{"compound": "C15H10AgN5O4", "space_group": "P21", "method": "r2SCAN + spin-orbit coupling", "valence-band spin splitting [meV]": 0.00, "magnitude of the conduction-band spin splitting [meV]": 2}
{"compound": "AcAgHg", "space_group": "No. 187", "method": "r2SCAN meta-GGA", "imaginary part of the interband dielectric function at 0.5 eV": 64, "imaginary part of the interband dielectric function at 0.75 eV": 61, "imaginary part of the interband dielectric function at 1 eV": 40, "imaginary part of the interband dielectric function at 1.25 eV": 28, "imaginary part of the interband dielectric function at 1.5 eV": 23, "imaginary part of the interband dielectric function at 2 eV": 12}